First-principles data

AgGaSTe (I2$_1$2$_1$2$_1$) by r2SCAN+SOC (remark: doubtful: it includes the strain energy of another functional's geometry) => formation energy -0.5 eV per atom
Sc$_3$In$_2$AlN$_6$ (P$\bar{3}$m1) by PET-OMAD-S (machine-learned potential) => formation energy -1.1 eV per atom
Ge$_5$SSe$_3$Te (R3m) by r2SCAN => formation energy -0.1 eV per atom
PtNi$_2$Si$_2$ (P4/mbm) by MACE-MPA-0 (machine-learned potential) => formation energy -0.5 eV per atom
CaLaSi$_2$ (Cmcm) by PET-OMAD-S (machine-learned potential) => formation energy -0.7 eV per atom
Cs$_3$Rb$_2$AuSb$_2$ (R$\bar{3}$m) by r2SCAN => formation energy -0.6 eV per atom
Sc$_2$RuIr (P4/mmm) by r2SCAN => formation energy -0.9 eV per atom
Cd$_2$HgZnSe$_4$ (Cm) by PBEsol => formation energy -0.5 eV per atom
ordered In$_{0.5}$Al$_{0.5}$Se (Cc) by r2SCAN => formation energy -0.8 eV per atom
BaCu$_2$P$_2$ (I4/mmm) by HSE06 (remark: doubtful: it includes the strain energy of another functional's geometry) => formation energy -0.5 eV per atom
ScRhZn$_2$ (I4/mmm) by r2SCAN => formation energy -0.6 eV per atom
PbGeSi$_6$ (R3m) by PET-MAD-S 1.6 (machine-learned potential) => formation energy 0.2 eV per atom
ZnSb$_2$ (Immm) by r2SCAN => formation energy 0.1 eV per atom
PdTl$_2$Br$_6$ (Fm$\bar{3}$m) by LDA (remark: doubtful: it includes the strain energy of another functional's geometry) => formation energy -0.8 eV per atom
K$_4$H$_3$Br (Pmmm) by PBEsol => formation energy -0.6 eV per atom
CsNa2Au3Bi2 (R-3m) by rev-vdW-DF2 (remark: doubtful: it relaxed to a cell whose proportions differ from the given one's by over 8%) => formation energy -0.3 eV per atom